Sr4ZnCdSi4O2S12 [P-4]
functional: RS-DDH
calculated min. direct gap: 5.165 eV

CsLaS2 [R-3m], -0.8% biaxial strain parallel to (11-20)
functional: GGA-PBEsol
calculated energy band gap: 2.3 eV

TaTiRh2 [P4/mmm]
functional: LDA
calculated energy band gap: 0.0 eV

chalcopyrite AgAlSe2
functional: r²SCAN
hole eff. mass (directional harmonic avg.): 0.517 m_0
Voigt–Reuss–Hill shear modulus: 17.72 GPa
VRH Young's modulus: 48.36 GPa
elastic stiffness coefficient c11: 78.78 GPa
elastic stiffness coefficient c12: 51.22 GPa

NbNi5 [F-43m], at 3 GPa
functional: MACE-MPA-0 (machine-learned potential)
atomic volume: 12 A^3/atom

NiZr4N5 [I4/m]
functional: GGA-PBEsol
frequency of the lowest Γ-point optical mode (negative values denote imaginary frequencies): -115.4 1/cm

AgIrCu2Al2 [Fmm2]
functional: GGA-PBEsol
remark: without LO-TO splitting
maximum zone-center phonon frequency (no LO-TO splitting): 384 1/cm

ZrMoSi2C4 [P3m1]
functional: GGA-PBEsol
calculated energy band gap: 0.0 eV